According to PBE0-D3(BJ)//ωB97X-D3(BJ), the gas-phase dissociative ionization e⁻ + NiF(dmap) → NiF⁺ + dmap + 2 e⁻ (dmap: 1-dimethylamino-2-propoxo) (remark: not checked against measurements) has a thermodynamic threshold energy at 0 K of 13.64 eV.
According to ωB97M-V//ωB97X-D3(BJ), the gas-phase ion-pair formation e⁻ + MoCp2(OMe) → MoCp(OMe)⁺ + Cp⁻ + e⁻ (remark: not checked against measurements) has a thermodynamic threshold energy at 0 K of 7.45 eV.
According to CCSD(T)//ωB97X-D3(BJ), the dissociative attachment process e + CF2Cl2 → F⁻ + CFCl2 in the gas phase (remark: not checked against measurements) has a thermodynamic threshold energy at 0 K of 1.56 eV.
According to B2GP-PLYP-D3(BJ)//ωB97X-D3(BJ), the ReOF3⁻ + O dissociation channel of electron attachment to an isolated ReO2F3 molecule (remark: not checked against measurements) has a thermodynamic threshold energy at 0 K of 3.06 eV.
At the B2GP-PLYP-D3(BJ)//ωB97X-D3(BJ) level, the gas-phase dissociative electron attachment e⁻ + OsMe2 → OsMe + CH3⁻ (remark: not checked against measurements) shows a thermodynamic threshold energy at 0 K of 2.75 eV.
According to ωB97M-V//ωB97X-D3(BJ), the gas-phase dissociative ionization e⁻ + MoCl4(NCMe)2 → MoCl4(NCMe)⁺ + MeCN + 2 e⁻ (NCMe: acetonitrile) (remark: not checked against measurements) has a thermodynamic threshold energy at 0 K of 8.74 eV.
According to ωB97M-V//ωB97X-D3(BJ), the NO⁻ + Br dissociation channel of electron attachment to an isolated BrNO molecule (remark: not checked against measurements) has a thermodynamic threshold energy at 0 K of 0.87 eV.
At the ωB97M-V//ωB97X-D3(BJ) level, the GeCl3⁻ + Br dissociation channel of electron attachment to an isolated GeCl3Br molecule (remark: not checked against measurements) shows a thermodynamic threshold energy at 0 K of -0.78 eV.
At the CCSD(T)//ωB97X-D3(BJ) level, the gas-phase dissociative ionization e⁻ + SiHMe2 → SiHMe⁺ + CH3 + 2 e⁻ (remark: not checked against measurements) shows a thermodynamic threshold energy at 0 K of 11.08 eV.
According to B2GP-PLYP-D3(BJ)//ωB97X-D3(BJ), the gas-phase dissociative ionization e⁻ + Ru(allyl)Br(CO)2 → Ru(allyl)Br(CO) + CO⁺ + 2 e⁻ (remark: not checked against measurements) has a thermodynamic threshold energy at 0 K of 15.24 eV.
According to PBE0-D3(BJ)//ωB97X-D3(BJ), the electron-impact fragmentation of ZrF2Cl gas into the cation ZrFCl⁺ and the atomic anion F⁻ (remark: not checked against measurements) has a thermodynamic threshold energy at 0 K of 10.74 eV.
According to r2SCAN-D4//ωB97X-D3(BJ), the gas-phase dissociative ionization e⁻ + AlMe2(SiH3) → AlMe(SiH3) + CH3⁺ + 2 e⁻ (remark: not checked against measurements) has a thermodynamic threshold energy at 0 K of 13.32 eV.
According to CCSD(T)//ωB97X-D3(BJ), the Ni(OH)⁺ + Cl + 2e⁻ channel in electron ionization of gaseous NiCl(OH) (remark: not checked against measurements) has a thermodynamic threshold energy at 0 K of 12.63 eV.
At the ωB97M-V//ωB97X-D3(BJ) level, dissociative electron capture by gaseous SnH2(CF3) to form the SnH2⁻ anion and neutral CF3 (remark: not checked against measurements) shows a thermodynamic threshold energy at 0 K of 0.58 eV.
At the PBE0-D3(BJ)//ωB97X-D3(BJ) level, the gas-phase dissociative electron attachment e⁻ + Ru(PhEt)(chd) → Ru(chd)⁻ + PhEt (PhEt: ethylbenzene, chd: 1,3-cyclohexadiene) (remark: not checked against measurements) shows a thermodynamic threshold energy at 0 K of 2.74 eV.
At the r2SCAN-D4//ωB97X-D3(BJ) level, the gas-phase dissociative electron attachment e⁻ + CCl2 → CCl⁻ + Cl (remark: not checked against measurements) shows a thermodynamic threshold energy at 0 K of 1.99 eV.